DFT results

| formula | system | theory | remark | result |
|---|---|---|---|---|
| reaction Rh(C2H4)2(Cp)* → Rh(C2H4)2* + (Cp)* on Rh(111) precovered with 1.9 (Cp) per nm² | 1.57 nm² surface supercell | harmonic transition-state theory on RPBE//rev-vdW-DF2 | any barrier to entering the layer is left out; only an estimate, as no saddle converged; may be too fast, as any rise to the separated fragments isn't counted | log10 of the reactive uptake coefficient at 300 °C, excluding site blocking by the layer -19.9 |
| aluminum solute at the Σ11[1-10](113) symmetrical tilt grain boundary in face-centered cubic gold | Au substitutional site, 1.4 Å off the boundary plane, 1 solute/0.71 nm² | r²SCAN | this method missed its lab check | solute segregation energy, referenced to a substitutional site in bulk Au (negative values favour segregation) -0.12 eV |
| (2×2) phase of fcc-site O on Ir(111) at 1/4 ML coverage | Cl atom (in Cl4Mo; bonded to Mo) of reacted MoCl5 (split into Cl4Mo (on Ir and O) and Cl (on Ir)), θ = 0.98 nm⁻² | PBEsol ΔSCF on r2SCAN+rVV10 geometries | its lab check passed, but had no case like this; other products may be lower | Cl 2p3/2 core-level binding energy relative to EF (calibrated against one experimental peak) 197.51 eV |
| SiH2I on Si-terminated tetragonal WSi2(112) with 6.4 preadsorbed Br atoms per nm² | 1.24 nm² surface supercell | rev-vdW-DF2 | the surface itself rearranges; the layer rearranges into a higher form than its reference, and a lower one may exist; the layer has a lower arrangement that the search missed | shortest bond from adsorbate Si to surface Si 2.38 Å; longest Si-H bond length in the adsorbate 1.50 Å; d_Si–I of the adsorbed species 2.50 Å |